With r²SCAN, we obtain for a Zn atom (bonded to 3 O; to 4 O without the defect; 2.04 Å from the defect) at an O vacancy (charge 0; the missing O was bonded to 5 Zn; nearest metals Zn at 1.7 Å, Zn at 1.8 Å, Zn at 2.0 Å, Zn at 2.1 Å and Zn at 2.5 Å) in a-InZnO (In:Zn = 1:2) (remark: such values missed their lab check; a learned potential made the glass; it may ionize in a larger cell) a ⁶⁷Zn quadrupole coupling C_Q (eQV_zz/h) of 28.2 MHz and an EFG asymmetry parameter η of 0.58. With r²SCAN, we obtain for a Zn atom (bonded to 4 O at 1.85 to 2.14 Å) in amorphous InGaZnO4 (cooled at 3 K/ps) (defect-free, quenched sample 6) (remark: such values missed their lab check; a learned potential made the glass) a ⁶⁷Zn quadrupole coupling C_Q (eQV_zz/h) of 33.5 MHz and an EFG asymmetry parameter η of 0.32. With HSE06 on r2SCAN geometries, we obtain for a Zn atom (bonded to 4 O; 3.69 Å from the defect) at interstitial H (charge +1; as a hydroxyl; nearest metals Zn at 2.4 Å, Zn at 2.5 Å, Zn at 2.6 Å, Zn at 2.6 Å and Ga at 2.8 Å) in a-GaZnO (Ga:Zn = 1:5) (remark: such values missed their lab check; a learned potential made the glass) a ⁶⁷Zn quadrupole coupling C_Q (eQV_zz/h) of 17.2 MHz. With r²SCAN, we obtain for a Zn atom (bonded to 4 O at 1.95 to 2.05 Å) (the 3rd highest in coupling of 3 such) in amorphous multicomponent oxide with In, Ga and Zn cations in a mole ratio of 1:1:4 (defect-free, melt-quenched sample 5) (remark: such values missed their lab check; a learned potential made the glass) a ⁶⁷Zn quadrupole coupling C_Q (eQV_zz/h) of -15.8 MHz and an EFG asymmetry parameter η of 0.81. Calculations on a Zn atom (bonded to 5 O and 1 H; to 4 O without the defect; 1.80 Å from the defect) at interstitial H (charge -1; as H on metal; nearest metals Zn at 1.6 Å, Zn at 1.8 Å, Ga at 3.1 Å, Ga at 3.2 Å and Zn at 3.3 Å) in amorphous Ga-Zn oxide (Ga:Zn = 1:1) with r²SCAN (remark: such values missed their lab check; a learned potential made the glass; usually not the lowest form at this charge) yield a ⁶⁷Zn quadrupole coupling C_Q (eQV_zz/h) of -18.5 MHz and an EFG asymmetry parameter η of 0.63. Calculations on a Zn atom (bonded to 3 O; to 4 O without the defect; 1.77 Å from the defect) at an O vacancy (charge 0; the missing O was bonded to 4 Zn; nearest metals Zn at 1.6 Å, Zn at 1.8 Å, Zn at 1.8 Å, Zn at 2.9 Å and Zn at 3.1 Å) in amorphous multicomponent oxide with In, Ga and Zn cations in a mole ratio of 1:3:6 with LAK on r2SCAN geometries (remark: such values missed their lab check; a learned potential made the glass) yield a ⁶⁷Zn quadrupole coupling C_Q (eQV_zz/h) of 23.2 MHz. Calculations on a Zn atom (bonded to 5 O; to 4 O without the defect; 2.52 Å from the defect) at interstitial H (charge +1; as a hydroxyl; nearest metals Zn at 2.4 Å, Zn at 2.5 Å, Zn at 2.5 Å, In at 2.6 Å and In at 3.0 Å) in amorphous multicomponent oxide with In, Ga and Zn cations in a mole ratio of 2:1:2 with LAK on r2SCAN geometries (remark: such values missed their lab check; a learned potential made the glass; includes a lasting rearrangement of the glass) yield a ⁶⁷Zn quadrupole coupling C_Q (eQV_zz/h) of -12.8 MHz. With r²SCAN, we obtain for a Zn atom (bonded to 4 O; 3.81 Å from the defect) at an O vacancy holding one H (charge +1; as H on metal; the missing O was bonded to 1 In and 3 Zn; nearest metals In at 1.8 Å, Zn at 2.1 Å, Zn at 2.2 Å, Zn at 2.2 Å and In at 3.3 Å) in a-InZnO (In:Zn = 1:3) (remark: such values missed their lab check; a learned potential made the glass) a ⁶⁷Zn quadrupole coupling C_Q (eQV_zz/h) of -15.5 MHz and an EFG asymmetry parameter η of 0.34. With HSE06 on r2SCAN geometries, we obtain for a Zn atom (bonded to 4 O at 1.92 to 2.19 Å) in a-InZnO (In:Zn = 5:1) (defect-free, melt-quenched sample 4) (remark: such values missed their lab check; a learned potential made the glass) a ⁶⁷Zn quadrupole coupling C_Q (eQV_zz/h) of 40.1 MHz. Calculations on a Zn atom (bonded to 4 O; 3.98 Å from the defect) at an O vacancy holding two H (charge +2; as one H on metal and a hydroxyl; the missing O was bonded to 1 Ga and 3 Zn; nearest metals Ga at 1.7 Å, Zn at 2.3 Å, Zn at 2.8 Å, Zn at 3.0 Å and Zn at 3.4 Å) in a-GaZnO (Ga:Zn = 1:2) with HSE06 on r2SCAN geometries (remark: such values missed their lab check; a learned potential made the glass) yield a ⁶⁷Zn quadrupole coupling C_Q (eQV_zz/h) of -28.1 MHz. With r²SCAN, we obtain for a Zn atom (bonded to 4 O; 3.78 Å from the defect) at interstitial H (charge -1; as a hydroxyl; nearest metals Zn at 2.4 Å, Zn at 2.4 Å, In at 2.6 Å, Zn at 2.7 Å and In at 2.9 Å) in a-InZnO (In:Zn = 1:5) (remark: such values missed their lab check; a learned potential made the glass; it may ionize in a larger cell; metals trap two of the electrons, and in HSE06 such forms are almost never as stable as charge +1) a ⁶⁷Zn quadrupole coupling C_Q (eQV_zz/h) of 12.3 MHz and an EFG asymmetry parameter η of 0.83. With LAK on r2SCAN geometries, we obtain for a Zn atom (bonded to 3 O and 1 H; to 4 O without the defect; 1.71 Å from the defect) at interstitial H (charge -1; as H on metal; nearest metals Zn at 1.7 Å, Zn at 1.7 Å, Zn at 2.1 Å, In at 3.4 Å and Zn at 3.5 Å) in a-InZnO (In:Zn = 1:1) (remark: such values missed their lab check; a learned potential made the glass; usually not the lowest form at this charge; includes a lasting rearrangement of the glass) a ⁶⁷Zn quadrupole coupling C_Q (eQV_zz/h) of -24.7 MHz.